Simulation summary

- an O vacancy with added NH near the interface of amorphous HfO2 on amorphous In2O3, 0.0 Å into the amorphous HfO2 from interface 1: DFT-HSE06 (remark: one site in one model; a lower structure may be missing; the passivant doesn't stay bonded at the defect; includes a wider rearrangement of the stack; its depth differs with its charge; not checked against measurements) binding energy (positive if bound) relative to a free NH radical (Fermi level at the VBM of amorphous In2O3) 5.17 eV, binding energy (positive if bound) relative to a free NH radical (Fermi level at mid-gap of amorphous In2O3) 3.13 eV
- excess W atom in non-crystalline WSi₂, starting positions at the largest voids, after relaxation, mean over sites: DFT-r2SCAN (remark: this method missed its lab check; a learned potential made the glass; the glass settled further at some sites; single hops understate the barrier to diffusion) barrier of the easiest single hop 1.26 eV, solution energy at the easiest hop's saddle (against bulk W) 1.45 eV
- α-quartz SiO2 (P3221), vacancy of O next to a vacancy of Si, net spin 1 μB at charge -1 and 0 μB at charge -2: HISS (remark: it has rearranged away from the named sites; such values missed their lab check) vertical emission energy if radiative (electron capture at charge -1) 2.70 eV, vertical photoionization energy (electron release from charge -2) 5.60 eV, vertical emission energy if radiative (hole capture at charge -2) 3.37 eV, vertical photoionization energy (hole release from charge -1) 6.27 eV
- low-density amorphous structure of InGaZnO₄ at 5.24 grams per cubic centimetre, Zn atom (bonded to 4 O; 2.65 Å from the defect) at interstitial H (charge -1; as a hydroxyl; nearest metals Zn at 2.5 Å, In at 2.5 Å, In at 2.6 Å, Zn at 2.6 Å and In at 3.6 Å): DFT-r2SCAN (remark: not checked against measurements; a learned potential made the glass; metals trap two of the electrons, and in HSE06 such forms are almost never as stable as charge +1; includes a lasting rearrangement of the glass; without the cell's charged background, about 0.2 eV higher per unit of positive charge; with the core hole its sign may differ) initial-state Zn 1s binding-energy shift (relative to its element's mean in the defect-free film) 0.10 eV, initial-state Zn 1s binding-energy shift (relative to the same atom without the defect) 0.25 eV
- monoclinic ZrO₂, F interstitial defect next to a F-on-O substitution, most stable configuration of each charge state: DFT-r2SCAN (remark: not checked against measurements) lowest principal value of the elastic dipole (positive if it expands the crystal) (charge 0) -2.7 eV, middle principal value of the elastic dipole (positive if it expands the crystal) (charge 0) 1.7 eV, highest principal value of the elastic dipole (positive if it expands the crystal) (charge 0) 4.9 eV
- baddeleyite-type HfO₂, O-site vacancy next to a W-on-Hf substitution, most stable configuration of each charge state: DFT-HSE06 (remark: its two charges lie on unlike sites or axes; not checked against measurements) transition level above valence band (0/-1) 4.64 eV, pressure coefficient of the transition level's height above the valence band (0/-1) 24 meV/GPa, pressure coefficient of the transition level's depth below the conduction band (0/-1) -24 meV/GPa
- H-terminated Si(110) (apart from the reaction site), band of the wag of SiH2 bonded to two Si (one mode per cell) at the reacting site before the step Si2H5* → SiH* + SiH4(g) (at two bonded surface atoms (Si-Si2H5 and Si-H)), A_cell = 1.3 nm²: DFT-PBEsol (remark: not checked against measurements) infrared intensity (per cell, field normal to the surface) 59 km/mol
- Rh(111) (clean surface), intact adsorbed HNMe2, surface concentration Γ = 1.01 nm⁻²: r2SCAN on r2SCAN+rVV10 geometries work function with the adsorbate 4.02 eV